Relaxed structures from a DFT study of interstitial H near the interface of amorphous SiO2 on β-Ga2O3(-201)

They can include metastable forms and reference structures, such as a clean host or a free molecule. Learned potentials proposed many of the starting structures, and made any amorphous part.

A periodic cell (Ga60HO156Si33, net moment 1 μB), relaxed in r2SCAN:
250
Lattice="10.5862 0 0 0.3246 10.5813 0 0 0 27.0751" pbc="T T T"
Ga 4.093 6.847 0.312
Ga 7.99 0.599 0.383
Ga 10.261 2.893 0.651
Ga 1.756 4.768 0.695
O 9.782 1.108 0.843
O 3.51 5.171 0.844
O 5.82 7.181 0.906
O 8.045 9.399 0.901
O 1.426 3.03 1.121
O 8.962 6.538 1.055
O 2.068 0.331 1.226
Ga 6.372 8.845 1.335
O 10.757 8.888 1.269
O 6.939 1.646 1.421
O 3.029 8.007 1.392
O 4.115 2.383 1.484
O 6.293 4.478 1.464
O 5.131 10.118 1.529
O 9.067 3.862 1.583
O 0.83 5.982 1.693
Ga 4.555 4.094 2.222
Ga 0.151 0.08 2.286
Ga 7.44 3.241 2.319
Ga 6.583 6.108 2.332
Ga 9.032 8.461 2.277
Ga 5.314 1.217 2.352
Ga 2.473 2.098 2.413
Ga 1.475 7.548 2.441
Ga 3.523 9.612 2.428
Ga 9.691 5.463 2.544
O 7.201 7.998 2.982
O 0.788 1.526 3.319
O 1.705 9.316 3.337
O 9.524 10.054 3.269
O 2.978 3.682 3.406
O 5.077 5.681 3.39
O 10.04 7.287 3.421
O 3.486 0.747 3.469
O 5.781 2.876 3.466
O 7.951 5.312 3.455
O 6.365 0.096 3.643
O 8.531 2.277 3.663
O 10.717 4.38 3.739
O 4.54 8.538 3.681
O 2.319 6.535 3.797
Ga 8.033 0.603 4.18
Ga 10.227 2.683 4.21
Ga 1.843 4.818 4.246
Ga 4.045 6.872 4.273
Ga 6.198 9.04 4.271
Ga 1.537 9.422 5.234
Ga 3.409 0.936 5.315
Ga 5.59 3.081 5.275
Ga 7.769 5.225 5.3
Ga 9.931 7.321 5.292
O 5.093 1.407 5.884
O 7.279 3.553 5.874
O 9.459 5.649 5.898
O 1.024 7.77 5.861
O 3.213 9.837 5.854
O 0.047 0.04 6.013
O 6.574 6.419 6.021
O 8.718 8.513 5.991
O 7.885 0.716 6.057
O 2.252 2.144 6.083
O 10.09 2.812 6.08
O 4.431 4.257 6.083
O 1.675 4.915 6.107
O 3.845 7.029 6.114
O 6.011 9.165 6.091
Ga 9.385 10.04 7.04
Ga 6.093 0.36 7.131
Ga 0.695 1.56 7.089
Ga 8.298 2.459 7.08
Ga 2.891 3.668 7.125
Ga 10.504 4.544 7.114
Ga 5.048 5.79 7.107
Ga 2.079 6.666 7.09
Ga 7.195 7.923 7.107
Ga 4.229 8.8 7.125
O 9.496 1.218 8.089
O 3.272 5.412 8.124
O 0.534 6.079 8.135
O 5.444 7.547 8.099
O 2.68 8.198 8.117
O 7.612 9.677 8.085
O 4.853 10.353 8.124
O 6.776 1.875 8.181
O 1.1 3.313 8.162
O 8.949 3.946 8.179
O 1.699 0.488 8.326
O 6.094 4.72 8.322
O 8.243 6.816 8.295
O 10.405 8.953 8.252
O 3.917 2.611 8.381
Ga 9.935 7.279 8.832
Ga 7.772 5.148 8.913
Ga 1.508 9.392 8.861
Ga 3.375 0.943 8.98
Ga 5.594 3.064 8.973
Ga 9.337 1.347 9.931
Ga 0.946 3.427 10.038
Ga 3.119 5.529 9.977
Ga 5.26 7.676 9.961
Ga 7.417 9.828 9.952
O 6.983 8.099 10.41
O 9.14 10.254 10.411
O 4.813 5.972 10.474
O 0.404 1.774 10.587
O 2.624 3.882 10.618
O 9.811 7.312 10.686
O 4.174 8.926 10.681
O 1.308 9.43 10.696
O 5.963 0.375 10.818
O 3.14 1.149 10.793
O 5.602 3.242 10.83
O 7.652 5.203 10.787
O 2.016 6.776 10.757
O 10.349 4.579 10.93
O 8.306 2.294 11.266
Ga 7.971 7.043 11.608
Ga 10.212 9.176 11.607
Ga 0.488 6.183 11.69
Ga 2.684 8.372 11.742
Ga 5.73 4.927 11.807
Ga 1.48 0.701 11.905
Ga 6.412 1.846 11.981
Ga 3.538 2.804 12.014
Ga 8.763 4.14 11.988
Ga 4.655 10.456 11.957
O 8.643 8.651 12.47
O 10.374 0.167 12.649
O 6.363 6.479 12.631
O 2.931 10.005 12.694
O 4.751 1.591 12.794
O 4.192 4.422 12.845
O 0.691 7.861 12.826
Ga 9.117 1.41 12.927
O 1.922 2.308 12.932
O 8.963 5.951 12.948
O 1.413 5.159 13.013
O 3.644 7.287 12.997
O 6.965 3.692 13.168
O 5.691 9.379 13.183
O 7.471 0.75 13.345
O 9.677 3.105 13.352
Ga 7.47 9.517 13.542
Ga 3.087 5.69 13.595
Ga 0.836 3.54 13.737
Ga 5.375 7.641 13.715
Si 8.399 6.578 14.422
Si 0.547 7.886 14.46
O 7.37 7.854 14.533
Si 6.97 3.871 14.825
O 0.859 9.385 14.939
O 9.766 7.228 15.045
O 1.655 6.865 15.058
O 7.779 5.257 15.164
O 0.727 4.192 15.449
O 4.809 7.24 15.396
O 7.64 2.553 15.513
O 5.481 3.971 15.498
O 9.232 0.386 15.607
O 3.129 5.156 15.647
Si 1.491 5.5 15.949
Si 0.465 10.444 16.087
O 1.115 1.155 16.283
Si 8.079 1.265 16.378
O 3.21 2.789 16.421
Si 4.16 4.09 16.402
Si 4.828 8.038 16.756
O 3.883 9.383 16.832
O 6.827 0.355 16.875
O 6.354 8.485 17.149
Si 2.084 2.013 17.289
O 0.937 5.944 17.374
O 0.494 9.559 17.429
O 8.877 1.717 17.701
O 4.458 4.572 17.927
O 4.213 7.144 17.983
Si 6.726 9.804 17.995
O 2.976 1.059 18.215
O 8.056 4.143 18.165
O 1.259 2.963 18.32
Si 3.784 10.119 18.286
Si 10.733 6.279 18.749
O 9.111 6.429 18.678
Si 4.838 5.911 18.801
O 6.441 6.132 18.795
O 5.339 10.152 18.82
Si 8.409 2.727 18.852
Si 0.978 9.213 18.934
O 7.978 9.546 19.004
Si 7.868 5.469 19.081
O 2.568 9.435 19.14
O 0.717 7.667 19.296
O 7.037 2.195 19.547
Si 0.58 3.453 19.721
O 0.5 5.066 19.74
O 9.673 2.837 19.848
O 10.539 10.111 19.83
O 4.271 5.898 20.317
Si 8.989 9.809 20.256
O 7.873 4.983 20.625
Si 6.923 1.559 21.045
O 8.096 0.466 21.101
O 1.363 3.059 21.055
H 6.148 8.35 21.193
O 5.48 0.874 21.286
O 9.084 8.566 21.295
O 3.299 10.281 21.717
Si 4.364 5.592 21.925
Si 7.278 4.362 22.005
O 3.522 2.303 22.138
O 7.307 2.744 22.07
O 5.712 4.729 22.149
Si 4.116 0.82 22.157
Si 2.314 3.337 22.327
O 3.004 4.798 22.329
O 0.864 8.795 22.53
Si 9.801 8.669 22.755
Si 2.145 9.781 22.812
O 4.484 6.874 22.916
O 8.247 4.931 23.155
O 1.171 0.591 23.286
O 9.262 10.021 23.49
O 9.29 7.361 23.566
O 4.512 0.535 23.698
O 1.464 3.095 23.714
O 3.041 9.194 24.018
Si 8.248 6.228 24.123
O 6.707 6.636 24.252
Si 0.918 1.72 24.391
Si 5.199 7.187 24.373
O 5.515 8.772 24.614
Si 4.384 9.896 24.639
O 9.927 1.604 24.751
Si 8.989 0.248 24.891
O 8.706 5.802 25.597
O 4.261 6.699 25.581
O 7.673 0.73 25.663
O 1.678 1.418 25.806
O 9.915 9.692 25.901
O 4.076 10.45 26.13
O 0.223 7.225 26.306
O 1.792 9.37 26.333
Si 2.254 0.16 26.671
O 10.701 4.631 26.711
Si 0.36 8.776 26.693
Si 9.775 6.036 26.763

A periodic cell (Ga60HO156Si33, charge -1), relaxed in r2SCAN:
250
Lattice="10.5862 0 0 0.3246 10.5813 0 0 0 27.0751" pbc="T T T"
Ga 3.979 6.878 0.349
Ga 7.963 0.666 0.444
Ga 10.217 2.942 0.673
Ga 1.699 4.808 0.701
O 9.758 1.157 0.866
O 3.448 5.198 0.915
O 5.734 7.218 0.864
O 7.978 9.45 0.884
O 2.038 0.316 1.144
O 1.403 3.047 1.069
O 8.864 6.597 1.153
O 10.667 8.933 1.246
Ga 6.305 8.879 1.296
O 2.949 8.051 1.41
O 6.906 1.695 1.481
O 4.091 2.419 1.486
O 6.258 4.518 1.472
O 5.085 10.165 1.518
O 9.028 3.917 1.603
O 0.748 6.046 1.659
Ga 4.521 4.129 2.243
Ga 0.102 0.101 2.279
Ga 6.548 6.154 2.314
Ga 8.971 8.481 2.268
Ga 5.276 1.252 2.369
Ga 2.44 2.129 2.382
Ga 7.402 3.298 2.361
Ga 3.47 9.655 2.407
Ga 1.403 7.587 2.46
Ga 9.645 5.501 2.605
O 7.138 8.025 2.955
O 0.761 1.556 3.287
O 1.645 9.36 3.33
O 9.463 10.085 3.253
O 2.941 3.695 3.407
O 5.04 5.732 3.379
O 10.013 7.33 3.439
O 3.437 0.777 3.451
O 5.742 2.925 3.487
O 7.902 5.33 3.478
O 6.323 0.128 3.65
O 8.513 2.305 3.674
O 10.707 4.393 3.728
O 4.488 8.577 3.664
O 2.279 6.55 3.776
Ga 7.994 0.634 4.189
Ga 10.212 2.697 4.222
Ga 1.826 4.835 4.261
Ga 4 6.912 4.265
Ga 6.146 9.071 4.259
Ga 1.509 9.463 5.24
Ga 3.376 0.972 5.305
Ga 5.57 3.109 5.301
Ga 7.748 5.248 5.326
Ga 9.915 7.36 5.314
O 3.194 9.866 5.836
O 5.065 1.425 5.868
O 7.266 3.571 5.881
O 9.453 5.673 5.88
O 1.019 7.799 5.85
O 0.021 0.082 6.008
O 6.555 6.449 6.023
O 8.701 8.552 5.99
O 7.863 0.745 6.062
O 2.222 2.178 6.074
O 10.076 2.841 6.084
O 4.408 4.293 6.081
O 1.661 4.945 6.11
O 3.825 7.061 6.105
O 5.99 9.187 6.08
Ga 6.074 0.39 7.13
Ga 0.67 1.593 7.112
Ga 8.284 2.484 7.108
Ga 2.871 3.696 7.132
Ga 10.49 4.574 7.118
Ga 5.03 5.823 7.113
Ga 2.068 6.698 7.097
Ga 7.181 7.955 7.106
Ga 4.214 8.83 7.121
Ga 9.368 10.082 7.061
O 9.483 1.251 8.116
O 3.264 5.447 8.126
O 0.523 6.111 8.122
O 5.433 7.577 8.094
O 2.669 8.231 8.11
O 7.602 9.701 8.077
O 4.838 10.377 8.109
O 6.738 1.908 8.158
O 1.093 3.343 8.162
O 8.936 3.992 8.156
O 10.409 8.972 8.229
O 1.7 0.508 8.31
O 6.086 4.746 8.313
O 8.242 6.841 8.274
O 3.909 2.633 8.358
Ga 9.929 7.308 8.831
Ga 7.762 5.178 8.916
Ga 1.5 9.421 8.869
Ga 3.371 0.969 8.973
Ga 5.577 3.096 8.979
Ga 9.334 1.383 10.006
Ga 0.968 3.44 10.05
Ga 3.126 5.558 9.99
Ga 5.276 7.7 9.965
Ga 7.457 9.826 9.955
O 7.008 8.099 10.396
O 9.182 10.251 10.381
O 4.826 5.998 10.47
O 0.444 1.778 10.569
O 2.652 3.899 10.6
O 9.831 7.325 10.675
O 4.189 8.943 10.684
O 1.33 9.444 10.696
O 5.998 0.374 10.799
O 3.182 1.17 10.783
O 5.543 3.266 10.828
O 7.658 5.231 10.777
O 2.026 6.796 10.774
O 10.362 4.581 10.929
O 8.209 2.419 11.075
Ga 8.001 7.039 11.602
Ga 10.239 9.211 11.615
Ga 0.477 6.201 11.708
Ga 5.758 4.951 11.797
Ga 2.7 8.395 11.76
Ga 1.511 0.739 11.908
Ga 6.518 1.846 11.933
Ga 8.774 4.058 11.94
Ga 3.624 2.822 11.985
Ga 4.695 10.481 11.952
O 8.668 8.661 12.443
O 10.419 0.181 12.638
O 6.392 6.497 12.63
O 2.968 10.038 12.685
O 4.843 1.605 12.769
O 4.22 4.453 12.841
O 0.731 7.878 12.836
O 1.99 2.334 12.909
O 9.02 5.962 12.921
O 1.442 5.169 12.988
O 3.674 7.314 13.025
O 7.03 3.728 13.12
O 5.716 9.386 13.178
O 7.543 0.742 13.3
O 9.728 3.047 13.323
Ga 9.28 1.27 13.5
Ga 7.493 9.52 13.514
Ga 3.104 5.71 13.59
Ga 0.88 3.553 13.706
Ga 5.411 7.649 13.724
Si 8.476 6.597 14.4
Si 0.613 7.898 14.482
O 7.444 7.87 14.514
Si 7.029 3.915 14.771
O 1.718 6.843 15.047
O 9.836 7.216 15.041
O 0.918 9.391 14.952
O 7.861 5.272 15.14
O 9.408 0.678 15.364
O 5.545 4.044 15.413
O 0.8 4.188 15.424
O 4.955 7.249 15.433
O 7.646 2.576 15.467
O 3.199 5.159 15.687
Si 1.56 5.485 15.959
O 1.319 1.076 16.192
Si 0.529 10.432 16.151
Si 8.22 1.343 16.336
O 3.397 2.748 16.368
Si 4.27 4.097 16.38
Si 5.043 8.035 16.799
O 7.103 0.312 16.876
O 4.109 9.377 16.882
Si 2.257 1.935 17.196
O 6.573 8.473 17.207
O 1.011 5.918 17.383
O 10.651 9.769 17.448
O 9.048 1.881 17.583
O 4.673 4.553 17.893
O 4.447 7.122 18.015
Si 6.987 9.798 18.038
O 3.136 1.041 18.196
O 1.416 2.941 18.159
O 8.33 4.245 18.275
Si 4.027 10.137 18.319
Si 8.645 2.771 18.841
Si 5.053 5.868 18.805
O 5.598 10.237 18.816
O 6.654 6.119 18.905
Si 0.415 6.23 18.851
O 9.388 6.514 18.905
O 8.171 9.55 19.119
Si 8.121 5.544 19.219
O 2.953 9.415 19.282
O 1.243 7.439 19.45
O 7.32 2.212 19.6
Si 0.831 3.33 19.616
O 0.746 4.932 19.749
O 9.922 2.755 19.816
Si 1.611 8.893 20.001
O 10.847 9.787 20.035
O 4.411 5.81 20.291
Si 9.261 9.722 20.322
O 1.712 2.773 20.827
O 8.126 5.063 20.764
O 8.628 0.543 21.057
Si 7.406 1.57 21.103
H 4.174 10.275 21.325
O 6.053 0.834 21.528
O 9.024 8.569 21.472
O 2.071 8.742 21.55
Si 4.465 5.414 21.871
Si 4.563 0.695 22.11
O 3.842 2.127 22.086
O 7.735 2.776 22.115
Si 7.452 4.36 22.057
O 5.849 4.588 22.067
Si 2.547 3.065 22.169
O 3.132 4.564 22.217
O 4.442 6.644 22.927
Si 1.695 9.249 23.013
O 1.203 0.283 23.107
Si 9.27 8.666 23.077
O 8.196 4.965 23.336
O 0.281 8.56 23.444
O 1.602 2.792 23.477
O 8.726 10.112 23.597
O 4.568 0.276 23.674
O 8.452 7.511 23.84
O 2.975 8.965 23.954
Si 0.966 1.476 24.176
Si 7.862 6.115 24.404
O 9.965 1.515 24.508
Si 4.93 6.94 24.465
O 5.417 8.495 24.606
Si 4.315 9.662 24.567
O 6.283 6.098 24.666
Si 8.855 0.372 24.898
O 1.677 1.254 25.636
O 3.844 6.674 25.621
O 7.697 1.046 25.764
O 8.507 5.724 25.806
O 9.792 9.806 25.902
O 4.013 10.232 26.064
O 10.567 7.278 26.282
O 1.671 9.298 26.28
Si 2.209 0.05 26.596
O 10.634 4.679 26.736
Si 10.789 8.818 26.66
Si 9.66 6.052 26.854

A periodic cell (Ga60HO156Si33, charge +1), relaxed in r2SCAN:
250
Lattice="10.5862 0 0 0.3246 10.5813 0 0 0 27.0751" pbc="T T T"
Ga 4.082 6.841 0.324
Ga 7.969 0.596 0.442
Ga 10.256 2.883 0.675
Ga 1.76 4.747 0.705
O 9.784 1.084 0.782
O 3.511 5.157 0.832
O 5.814 7.172 0.897
O 8.036 9.379 0.861
O 1.429 3.005 1.108
O 8.961 6.536 1.062
O 2.062 0.316 1.222
O 10.724 8.903 1.219
Ga 6.362 8.836 1.34
O 6.915 1.656 1.427
O 3.012 7.997 1.392
O 4.107 2.37 1.486
O 6.288 4.471 1.463
O 5.121 10.11 1.53
O 9.057 3.858 1.583
O 0.816 5.979 1.668
Ga 4.553 4.081 2.226
Ga 0.151 0.057 2.278
Ga 7.429 3.247 2.342
Ga 6.574 6.101 2.332
Ga 9.027 8.439 2.257
Ga 5.297 1.207 2.373
Ga 2.468 2.087 2.421
Ga 3.52 9.594 2.44
Ga 1.474 7.521 2.459
Ga 9.685 5.453 2.561
O 7.201 7.989 2.968
O 9.505 10.048 3.229
O 0.772 1.516 3.297
O 1.688 9.299 3.326
O 2.971 3.671 3.401
O 5.07 5.67 3.385
O 10.048 7.281 3.412
O 3.477 0.732 3.472
O 5.772 2.868 3.473
O 7.944 5.299 3.456
O 6.365 0.078 3.632
O 8.532 2.258 3.651
O 0.137 4.361 3.727
O 4.542 8.516 3.675
O 2.322 6.507 3.793
Ga 8.03 0.588 4.183
Ga 10.222 2.669 4.216
Ga 1.843 4.796 4.263
Ga 4.045 6.855 4.284
Ga 6.196 9.027 4.275
Ga 1.53 9.413 5.237
Ga 3.403 0.926 5.324
Ga 5.581 3.075 5.285
Ga 7.761 5.219 5.308
Ga 9.926 7.314 5.292
O 3.209 9.822 5.844
O 5.09 1.394 5.877
O 7.277 3.541 5.867
O 9.458 5.638 5.886
O 1.023 7.756 5.851
O 0.037 0.035 6
O 6.564 6.414 6.015
O 8.709 8.508 5.978
O 7.881 0.707 6.052
O 2.243 2.139 6.077
O 10.084 2.805 6.079
O 4.42 4.252 6.082
O 1.667 4.905 6.114
O 3.837 7.02 6.117
O 6.005 9.156 6.091
Ga 9.378 10.032 7.039
Ga 6.086 0.352 7.134
Ga 0.688 1.553 7.091
Ga 8.291 2.452 7.081
Ga 2.883 3.659 7.133
Ga 10.497 4.538 7.119
Ga 5.04 5.783 7.114
Ga 2.071 6.658 7.097
Ga 7.188 7.916 7.108
Ga 4.222 8.791 7.129
O 9.491 1.21 8.085
O 3.266 5.404 8.128
O 0.526 6.074 8.134
O 5.438 7.539 8.099
O 2.671 8.191 8.117
O 7.609 9.668 8.081
O 4.844 10.346 8.12
O 6.769 1.867 8.177
O 1.094 3.304 8.164
O 8.942 3.94 8.175
O 10.401 8.945 8.243
O 1.695 0.479 8.319
O 6.091 4.71 8.319
O 8.239 6.807 8.287
O 3.913 2.6 8.379
Ga 9.928 7.274 8.832
Ga 7.766 5.142 8.915
Ga 1.501 9.386 8.863
Ga 3.369 0.934 8.982
Ga 5.589 3.056 8.974
Ga 9.335 1.34 9.928
Ga 0.943 3.419 10.042
Ga 3.118 5.521 9.982
Ga 5.257 7.669 9.963
Ga 7.415 9.819 9.951
O 6.982 8.089 10.407
O 9.139 10.248 10.409
O 4.812 5.965 10.476
O 0.399 1.766 10.588
O 2.622 3.874 10.62
O 9.808 7.307 10.685
O 4.171 8.919 10.682
O 1.304 9.423 10.696
O 5.96 0.365 10.815
O 3.135 1.14 10.794
O 5.602 3.235 10.829
O 7.648 5.199 10.788
O 2.017 6.767 10.767
O 10.345 4.572 10.93
O 8.303 2.288 11.263
Ga 7.968 7.038 11.609
Ga 10.209 9.171 11.606
Ga 0.48 6.178 11.689
Ga 2.682 8.367 11.743
Ga 5.733 4.921 11.806
Ga 1.476 0.693 11.908
Ga 6.408 1.836 11.974
Ga 3.535 2.793 12.012
Ga 8.761 4.136 11.988
Ga 4.651 10.448 11.957
O 8.64 8.645 12.47
O 6.362 6.474 12.639
O 10.371 0.159 12.656
O 2.927 9.998 12.697
O 4.75 1.583 12.793
O 4.193 4.411 12.843
O 0.688 7.858 12.828
Ga 9.113 1.405 12.913
O 1.919 2.301 12.934
O 1.403 5.154 13.019
O 8.963 5.951 12.95
O 3.643 7.285 13.008
O 6.967 3.696 13.166
O 5.687 9.376 13.187
O 7.467 0.75 13.346
O 9.672 3.099 13.355
Ga 7.466 9.516 13.535
Ga 3.084 5.679 13.569
Ga 0.831 3.532 13.737
Ga 5.375 7.637 13.719
Si 8.399 6.581 14.421
Si 0.547 7.88 14.459
O 7.371 7.857 14.54
Si 6.973 3.878 14.819
O 0.867 9.375 14.954
O 1.655 6.862 15.06
O 9.766 7.228 15.051
O 7.783 5.26 15.171
O 4.823 7.25 15.413
O 7.642 2.561 15.515
O 5.487 3.973 15.5
O 0.735 4.182 15.457
O 9.216 0.372 15.59
O 3.134 5.155 15.652
Si 1.498 5.496 15.942
Si 0.456 10.454 16.069
O 1.098 1.173 16.256
Si 8.084 1.27 16.362
O 3.225 2.777 16.42
Si 4.163 4.088 16.395
Si 4.825 8.045 16.768
O 3.87 9.385 16.845
O 6.829 0.384 16.906
O 6.343 8.511 17.19
Si 2.067 2.026 17.263
O 0.947 5.947 17.374
O 0.468 9.607 17.443
O 8.916 1.711 17.675
O 4.459 4.566 17.927
O 4.213 7.149 17.997
Si 6.689 9.847 18.011
O 2.91 1.057 18.221
O 8.015 4.099 18.189
O 1.254 2.994 18.293
Si 3.752 10.13 18.288
Si 10.724 6.275 18.731
O 9.099 6.399 18.658
Si 8.445 2.693 18.84
Si 4.834 5.904 18.796
O 6.438 6.124 18.807
O 5.305 10.198 18.833
Si 0.962 9.22 18.925
Si 7.858 5.446 19.077
O 7.92 9.608 19.077
O 2.548 9.427 19.155
O 0.662 7.682 19.29
O 7.118 2.067 19.559
Si 0.596 3.466 19.703
O 0.492 5.078 19.745
O 9.695 2.824 19.849
O 10.522 10.111 19.858
O 4.277 5.888 20.32
Si 8.987 9.789 20.263
O 7.885 4.975 20.631
O 1.38 3.066 21.037
Si 6.93 1.548 21.074
O 8.113 0.411 21.265
O 5.513 0.832 21.322
O 9.079 8.549 21.319
O 3.308 10.263 21.72
Si 4.378 5.59 21.923
Si 7.288 4.367 22.008
O 3.544 2.293 22.086
O 7.326 2.737 22.078
Si 4.12 0.809 22.159
O 5.723 4.716 22.154
Si 2.338 3.332 22.301
O 3.022 4.791 22.335
H 8.51 0.03 22.604
O 0.867 8.766 22.564
Si 9.841 8.566 22.745
Si 2.166 9.767 22.819
O 4.503 6.874 22.907
O 8.258 4.933 23.162
O 1.14 0.561 23.263
O 9.208 10.073 23.414
O 9.27 7.367 23.622
O 4.489 0.549 23.71
O 1.499 3.066 23.69
O 3.048 9.184 24.026
Si 8.229 6.196 24.172
O 6.698 6.616 24.279
Si 0.953 1.705 24.375
Si 5.193 7.19 24.376
O 5.537 8.78 24.571
Si 4.394 9.89 24.647
O 9.941 1.608 24.707
Si 9.026 0.282 24.953
O 8.708 5.772 25.626
O 4.244 6.738 25.581
O 7.697 0.712 25.689
O 9.976 9.594 25.708
O 1.691 1.382 25.783
O 4.09 10.428 26.138
O 0.228 7.194 26.292
O 1.802 9.355 26.324
Si 2.266 0.138 26.68
O 10.702 4.604 26.712
Si 0.375 8.743 26.666
Si 9.789 6.011 26.791
